compound  space group  system  functional  remark  surface energy per unit area [J m-2]
Rb2YScS4  P-3m1  (11-20) surface, 3.9 Å film  BEEF-vdW  doubtful: it includes the strain energy of another functional's geometry  0.38
tetragonal Sn2Co4YGe4  I-42m, No. 121  (001) facet, 12.5 Å slab  LDA  doubtful: it includes the strain energy of another functional's geometry  1.59
orthorhombic V3C  Pmmn, No. 59  (100) facet, 8.3 Å slab  PET-OMat-S (machine-learned potential)  -  2.45
tetragonal Au2RhSc3  P4/mmm, No. 123  (110) facet, 9.3 Å slab  PET-OMat-S (machine-learned potential)  -  1.13
monoclinic Ga5Zn2Ag4  C2/m, No. 12  (110) facet, 8.7 Å slab  PBEsol  -  0.79
Al3PAs2  P63mc  (10-10) surface, 3.4 Å film  r²SCAN+D3(BJ)  -  0.76
monoclinic HfCu2Tl2S4  C2/m, No. 12  (010) facet, 5.6 Å slab  PET-MAD-S 1.6 (machine-learned potential)  -  0.53
orthorhombic Co5MoTi6  Cmmm, No. 65  (010) facet, 18.8 Å slab  vdW-DF-C09  doubtful: it includes the strain energy of another functional's geometry  2.55
tetragonal LiRbBr2  P4/nmm, No. 129  (001) facet, 9.6 Å slab  WC  doubtful: it includes the strain energy of another functional's geometry  0.08
hexagonal Ir3Mo  P6_3/mmc, No. 194  (0001) facet, 6.6 Å slab  optB88-vdW  doubtful: it includes the strain energy of another functional's geometry  2.94
tetragonal Zn2MgTe3  I-4m2, No. 119  (100) facet, 6.5 Å slab  HSE06  -  0.32
trigonal Zn6RhY2  P-3m1, No. 164  (11-20) facet, 8.4 Å slab  r²SCAN  -  1.31
RbAgO2  Cmcm  (100) surface, 4.6 Å film  PBEsol  -  0.16
orthorhombic Ga6Mn5  Immm, No. 71  (001) facet, 17.7 Å slab  HSE06  doubtful: it includes the strain energy of another functional's geometry  0.65
BaAu2Sn2  P4/nmm  (100) surface, 9.5 Å film  PET-OMat-S (machine-learned potential)  -  0.53
orthorhombic Ru2GdB2  Fddd, No. 70  (010) facet, 8.9 Å slab  PBEsol+SOC  -  2.23
eta-Sn4Au  Ccce, No. 68  (010) facet, 11.7 Å slab  r²SCAN+D3(BJ)+SOC  -  0.60
orthorhombic YB2C  Pbam, No. 55  (100) facet, 6.7 Å slab  HSE06  doubtful: it includes the strain energy of another functional's geometry  2.51
tetragonal Sn2CuPdLa  P4/nmm, No. 129  (100) facet, 6.7 Å slab  HISS  doubtful: it includes the strain energy of another functional's geometry  1.18
EuNiSi2  Cmcm  (001) surface, 8.0 Å film  PBEsol  not the ground state  1.49
tetragonal Ga3RhSr  I4mm, No. 107  (100) facet, 13.0 Å slab  rev-vdW-DF2  doubtful: it includes the strain energy of another functional's geometry  1.02
cubic BiCs2F6  Fm-3m, No. 225  (111) facet, 10.7 Å slab  r²SCAN+SOC  doubtful: it includes the strain energy of another functional's geometry  0.07
tetragonal InNbHf  I4mm, No. 107  (110) facet, 7.5 Å slab  HSE06  doubtful: it includes the strain energy of another functional's geometry  1.87
monoclinic PbAg2Br4  C2/m, No. 12  (010) facet, 11.2 Å slab  r²SCAN  doubtful: it includes the strain energy of another functional's geometry  0.18
hexagonal Zn2IrGe  P6_3/mmc, No. 194  (0001) facet, 4.1 Å slab  MACE-MPA-0 (machine-learned potential)  -  1.13
IrRhCo2  I-4m2  (100) surface, 5.4 Å film  PBEsol  -  3.10
cubic CuNiTe  F-43m, No. 216  (110) facet, 8.2 Å slab  MACE-MPA-0 (machine-learned potential)  -  0.58
orthorhombic PdSc  Cmcm, No. 63  (110) facet, 9.4 Å slab  LDA  doubtful: it includes the strain energy of another functional's geometry  1.62
tetragonal Y4CSn2  I4/mmm, No. 139  (100) facet, 4.7 Å slab  r²SCAN  -  1.05
orthorhombic ZnCd2SeTe2  Cmc2_1, No. 36  (100) facet, 19.8 Å slab  sX-LDA  doubtful: it includes the strain energy of another functional's geometry  0.34
tetragonal In2Ir  I4/mcm, No. 140  (101) facet, 12.8 Å slab  PBEsol  -  1.05
rhombohedral AgTi3Te6  R-3, No. 148  (11-20) facet, 9.8 Å slab  r²SCAN  doubtful: it includes the strain energy of another functional's geometry  0.36